Calculated properties

We ran r2SCAN meta-GGA on the neutral cadmium vacancy (next to 4 Te) in Cd₃S₂Te₆Zn₅ (space group Cm) (32-atom host supercell) and found that its mean radial displacement of the defect's first coordination shell (positive outward) is -0.262 angstrom and its maximum host-atom displacement is 0.373 angstrom.
We ran rev-vdW-DF2 on lead on the magnesium site (site 1 of 2) in LaMg₂ (space group P6₃/mmc) (substituted fraction x = 1/24) (remark: doubtful: it includes the strain energy of another functional's geometry) and found that its ΔE_sub is -0.9 eV.
We ran HSE06 hybrid DFT on Y2Sc2In3N7 (space group R3m) and found that its theoretical largest gap near E_F is 2.160 eV and its theoretical gap between the highest occupied and lowest unoccupied levels is 2.160 eV.
We ran r2SCAN meta-GGA on RbBe4As2P (space group C2/m) and found that its volume is 17 Å³ per atom.
When C₂TcU (space group Pnma) is calculated with SevenNet-0 (machine-learned potential), the volume is 12 Å³ per atom.
When the neutral scandium vacancy in Al₂ScSi (space group I4̄m2) (36-atom simulation cell, with respect to the elemental phases) is calculated with PET-MAD-S 1.6 (machine-learned potential), the defect formation energy is 2.3 eV.
We ran PET-OMAD-S (machine-learned potential) on PtTa₂ (space group I4/mmm) and found that its elastic stiffness c44 is 96.64 GPa, its Hill-averaged Poisson ratio is 0.376, its longitudinal wave velocity of the polycrystalline aggregate is 4.158 km s⁻¹, its v_t (polycrystal) is 1.856 km s⁻¹ and its elastic Debye temperature θ_D is 244.8 K.
We ran DFT (PBEsol) on neutral platinum on the copper site (site 1 of 3) in Cu₃Pt₅ (space group P1) (24-atom host supercell) and found that its average DOS within approximately ±0.4 eV of the Fermi level is 0.946 states/eV per atom.